DFT results

## Dy3YSe6 (#148)
r2SCAN results
formation energy per atom: -2.15 eV per atom

## Pd4AgHg3 (P4/mmm)
r2SCAN results
formation energy per atom: -0.22 eV per atom

## Zr2GeSeS4 (#11)
r2SCAN results
formation energy per atom: -1.39 eV per atom

## calcium metatantalate (#26)
r2SCAN results
formation energy per atom: -3.26 eV per atom

## ScPt5Si (#123)
PBEsol results
formation energy per atom: -0.97 eV per atom

## ZrVZn4 (P4/mmm)
r2SCAN results
formation energy per atom: -0.14 eV per atom

## Ti2ON (#189)
r2SCAN results
formation energy per atom: -2.24 eV per atom

## Rb6MnW2O12 (#12)
r²SCAN+U results
formation energy per atom: -2.09 eV per atom

## germanium arsenide (#176)
r2SCAN results
formation energy per atom: -0.04 eV per atom

## BaLu2Hf4S12 (#12)
r²SCAN+rVV10 results
formation energy per atom: -2.01 eV per atom

## gadolinium orthogallate (#62)
HSE06 results
formation energy per atom: -2.77 eV per atom

## Ni2GeSb (Pmmn)
r2SCAN results
formation energy per atom: -0.23 eV per atom

## Li2HgAl2S5 (#5)
r2SCAN results
formation energy per atom: -1.20 eV per atom

## La2Pt (#62)
r2SCAN results
formation energy per atom: -0.90 eV per atom

## strontium tellurate (#60)
r²SCAN+rVV10 results
formation energy per atom: -2.04 eV per atom

## Sc3Ti5N8 (#166)
r2SCAN results
formation energy per atom: -2.03 eV per atom